C13H13FO4 [P21]
functional: r2SCAN+rVV10
avg. Bader charge (C): 0.32 e
avg. Bader charge (H): 0.07 e
avg. Bader charge (O): -1.09 e
avg. Bader charge (F): -0.67 e

Ba2GaSb2 [Ibam]
functional: r2SCAN+rVV10
avg. Bader charge (Ba): 1.28 e
avg. Bader charge (Ga): 0.04 e
avg. Bader charge (Sb): -1.30 e

monoclinic Cs<sub>6</sub>AuH<sub>3</sub>Br<sub>2</sub> [#12]
functional: r2SCAN+rVV10
avg. Bader charge (Cs): 0.79 e
avg. Bader charge (Au): -0.78 e
avg. Bader charge (H): -0.76 e
avg. Bader charge (Br): -0.83 e

AgAuZn4 [C2/m]
functional: r²SCAN
avg. Bader charge (Ag): -0.27 e
avg. Bader charge (Au): -0.85 e
avg. Bader charge (Zn): 0.28 e